Crystal  Symmetry  System  Functional  M_tot per cell [Bohr magnetons]  Maximum local spin moment [Bohr magnetons]
RbMgCrF6  P312  K substituting for Rb, 25% K  mBEEF  12  2.905
stannite Cu₂CdSnSe₄  -  Fe at the Sn position (FeSn), substitution level 1/4  r2SCAN+rVV10  4  3.569
InGaZnO4  R3m  Au substituting for In, 1 in 4  r2SCAN+rVV10  2  0.906
tetragonal Al₂Se₂Te  I4₁md  As at the Se position (AsSe), substitution level 1/16  r2SCAN  1  0.357